formula & space group & functional & remark & mixing energy relative to MgI₂ and MgCl₂ in the P3̄m1 structure [meV/atom] \\
\hline
Mg₃ICl₅ & P31m & r2SCAN meta-GGA & doubtful: it includes the strain energy of another functional's geometry & 18.61 \\